compound & symmetry & theory & result \\
\hline
As1 Cs1 Na1 Rb1 & P6₃mc, No. 186 & r2SCAN+rVV10 & VB1–VB2 splitting 0.00 eV \\
Co3 La5 & P1̄, No. 2 & DFT-r2SCAN & largest sphere-integrated spin magnetic moment 1.41 μB \\